Within r²SCAN+rVV10, a single Al adatom on Ta(110) under 1.5% of biaxial tension is found to have a d(ad–Ta), shortest, most stable site of 2.61 angstrom, an adsorption height at the most stable site, measured from the clean surface's topmost atom of 1.82 angstrom, a Bader charge in the ground-state adsorption site of 0.14 e and an absolute Hirshfeld spin moment of the adatom at its most stable site of 0.00 μ_B.